Simulation summary

DFT-r2SCAN predicts that a neutral missing yttrium atom (v<sub>Y</sub>) in ZrYSe<sub>3</sub> [P-1, No. 2] (supercell size: 30 atoms, reference: pure elements) has an E<sub>form</sub> of 3.22 eV.